{"formula": "orthorhombic copper(I) dicyanamide", "sg": "Pnma", "case": "external pressure of 8 GPa", "xc": "r²SCAN", "average volume per atom [Å^3/atom]": 10.5}
{"formula": "Ba3Ca2Nb4O15", "sg": "P3m1", "case": "on the lattice of Ba3Sr2Nb4O15", "xc": "HSE", "remark": "doubtful: the result may have an error that comes from the set-up or the analysis", "mean radius of the first coordination shell around the calcium site [Å]": 2.723}
{"formula": "rhombohedral Rb₃VSeTe₃", "sg": "R3m", "xc": "GGA-PBEsol", "E_f [eV per atom]": -0.75}
{"formula": "tetragonal Sc₅CoGa₄", "sg": "P4/mmm", "xc": "HSE", "calculated band-gap energy [eV]": 0.00}
{"formula": "monoclinic K₇Li₅Sb₄O₁₆", "sg": "P2", "xc": "r²SCAN", "E_f [eV per atom]": -1.76}
{"formula": "tetragonal scandium orthoniobate", "sg": "I4₁/amd", "xc": "SevenNet-l3i5+D3(BJ) (machine-learned potential)", "remark": "without LO-TO splitting", "highest optical phonon frequency at Γ [1/cm]": 927}
{"formula": "tetragonal MgPt₅P", "sg": "P4/mmm", "xc": "MS-B86bl", "density of states N(E) averaged over approximately EF ± 0.2 eV [states/eV per atom]": 0.414}
{"formula": "LaCoSi", "sg": "P4/nmm", "xc": "GGA-PBEsol", "density of states N(E) averaged over approximately EF ± 0.2 eV [states/eV per atom]": 0.515, "DOS spin polarization near EF [%]": 35.58, "highest spin moment of any atom [μB]": 0.365}